Computed values

1. Zn₄InGaO₇ (space group P6₃/mmc), -1.2% biaxial strain in the (0001) plane: MACE-MPA-0 (machine-learned potential) energy relative to the unstrained cell 2.703 meV/atom, mean in-plane stress, positive in tension -2.991 GPa